DFT results

At the HSE06 ΔSCF on r2SCAN+rVV10 geometries level, an N atom (in C6H16HfN2; bonded to 2 C and Hf; one of 2 alike) of the adsorbed product of the step O-H* + O-Hf(NEtMe)3* → (O)2Hf(NEtMe)2* + HNEtMe (earlier: Hf(NEtMe)4 binds at O-H and loses NEtMe as HNEtMe) on amorphous HfO2 with a surface OH density of 6.7 nm⁻² (coverage 0.84 per nm²) (remark: not checked against measurements; one small patch, and a learned potential made the glass; the product may have lower forms) shows an EB(N 1s) − EB(N 1s of N bonded to 2 C and one Hf in gaseous TEMAH) of -0.96 eV. According to PBEsol ΔSCF on r2SCAN geometries, a Hf dopant on a Si site complexed with the O interstitial (Hf(Si)–O(i)) in beta-silicon nitride (P6_3/m) (charge -2, atom: N with 2 Si at 1.70 Å and 1 Hf at 2.03 Å, 2.0 Å from the defect) (remark: such values missed their lab check) has a nitrogen 1s core-electron binding energy minus its value at the same site in the defect-free lattice of -1.86 eV and a N 1s core-level shift with respect to the site-averaged pristine bulk value of -1.76 eV. According to r2SCAN ΔSCF on r2SCAN+rVV10 geometries, an N atom (in C2H6N; bonded to H and 2 C, and to Al of the surface) of reacted Sn(NMe2)4 (split into C4H12N2Sn (on Al and N), C2H6N (on Al and N) and C2H6N (on Al)) on clean AlN(10-10) (coverage 0.59 per nm²) (remark: not checked against measurements; other products may be lower) has a XPS chemical shift of N 1s relative to nitrogen bonded to 2 C and Sn in gaseous tetrakis(dimethylamino)tin of 1.91 eV, an initial-state contribution to the N 1s core-level shift relative to N bonded to 2 C and Sn in gas-phase Sn(NMe2)4 of 2.63 eV and a ΔEFS(N 1s) relative to N bonded to 2 C and Sn in gaseous Sn(NMe2)4 of -0.72 eV. According to PBEsol ΔSCF on r2SCAN+rVV10 geometries, an N atom (in C4H12NSi; bonded to 2 C and Si) of reacted SiMe3(NMe2) (split into C4H12NSi (on C) and CH3 (on C)) on bare diamond(100) with an (2×1) reconstruction of symmetric dimers (coverage 0.99 per nm²) (remark: not checked against measurements; other products may be lower) has a ΔBE(N 1s) vs. N bonded to 2 C and 1 Si in Me3SiNMe2(g) of 0.36 eV. At the HSE06 ΔSCF on r2SCAN+rVV10 geometries level, an N atom (in C2H6N; bonded to 2 C, and to 2 Zn of the surface) of the adsorbed product of the step Zr(NMe2)4 → Zr(NMe2)3* + NMe2* on bare (10-10) facet of hexagonal wurtzite ZnO (coverage 0.75 per nm²) (remark: not checked against measurements; the product may have lower forms) shows a N 1s CLS (reference: N coordinated to 2 C and 1 Zr in a free Zr(NMe2)4 molecule) of 0.27 eV. According to r2SCAN ΔSCF on r2SCAN+rVV10 geometries, an N atom (in C2H6N; bonded to 2 C, and to Ti of the surface) of the adsorbed product of the step Zr(NMe2)4 → Zr(NMe2)3* + NMe2* on clean TiN(100) (coverage 0.86 per nm²) (remark: not checked against measurements; the program warned about the relaxation's electronic state; the product may have lower forms; the hole is probably overscreened in this small cell) has a N 1s XPS chemical shift vs. N bonded to 2 C and Zr in gas-phase Zr[N(CH3)2]4 (adsorbate-free surface work function added) of -2.14 eV and a final-state (screening) part of the N 1s shift (relative to N bonded to 2 C and Zr in gaseous Zr(NMe2)4, after adding the adsorbate-free surface's work function) of -1.99 eV. At the r2SCAN ΔSCF on HSE06 geometries level, an N atom (bonded to 1 Si at 1.78 Å and 3 Ga at 1.88 to 1.96 Å; 1.9 Å from the defect's centre; 0.9 Å into the GaN from the interface) at a Ga dangling bond (backed by three N) (charge +1; 1.0 Å into the GaN from the interface) in a stack of SiO2/GaN(1-100) (remark: atoms' shifts narrowly missed their lab check; one small model of the interface) shows a N 1s chemical shift relative to the same atom in the absence of the defect of 1.04 eV. At the r2SCAN ΔSCF on r2SCAN+rVV10 geometries level, an N atom (bonded to 2 C and Ta, and to Si of the surface; one of 2 alike) of intact adsorbed Ta(NMe2)5 on dehydrated amorphous SiO2 with strained, exposed Si sites and 1.4 free OH/nm² (coverage 0.69 per nm²) (remark: not checked against measurements; one small patch, and a learned potential made the glass; the surface is metastable, as it has a lower form; at best metastable, as a reacted form is lower) shows a N 1s BE shift, ref. N bonded to 2 C and Ta in gaseous Ta(NMe2)5, averaged over 5 such atoms of 1.58 eV, a ΔEIS(N 1s) relative to N bonded to 2 C and Ta in gaseous Ta(NMe2)5, averaged over 5 such atoms of 2.18 eV and a screening contribution to the N 1s binding-energy shift relative to N bonded to 2 C and Ta in pentakis(dimethylamido)tantalum vapour, averaged over 5 such atoms of -0.60 eV. According to HSE06 ΔSCF, an N atom (bonded to 4 Ga at 1.91 to 1.97 Å; 2.6 Å from the defect's centre; 1.6 Å into the GaN from the interface at the Ga face (0001) of GaN) at an N vacancy with added F (charge 0; 2.2 Å into the GaN from the interface at the Ga face (0001) of GaN) in a stack of epitaxial Al0.25Ga0.75N on GaN(0001) with no misfit strain relaxation (remark: atoms' shifts narrowly missed their lab check; one small model of the interface; the alloy is an ordered stand-in) has a shift in the nitrogen 1s core-electron binding energy from its mean inside the pristine GaN of 0.06 eV. According to PBEsol ΔSCF on r2SCAN+rVV10 geometries, an N atom (bonded to 3 H, and to Cu of the surface) of intact adsorbed NH3 on bare Cu(100) (coverage 0.99 per nm²) (remark: not checked against measurements) has a shift in N 1s core ionisation energy (binding energy plus adsorbate-free surface work function) relative to nitrogen attached to 3 H in NH3 gas of -0.73 eV. According to r2SCAN ΔSCF on r2SCAN+rVV10 geometries, an N atom (in N2; bonded to N, and to Pt of the surface) of reacted N2O (split into N2 (on Pt) and O (on Pt)) on clean (111) surface of platinum (coverage 0.94 per nm²) (remark: not checked against measurements; other products may be lower) has a N 1s XPS BE shift (ref. N bonded to N in N2O gas, adsorbate-free surface WF added) of -1.95 eV, an initial-state component of the N 1s binding-energy shift with respect to N bonded to one other N in the free N2O molecule (vacuum-referenced by adding the adsorbate-free surface's work function) of 2.19 eV and a N 1s binding-energy shift due to final-state effects (relative to N bonded to N in N2O gas, with the adsorbate-free surface's work function added) of -4.14 eV.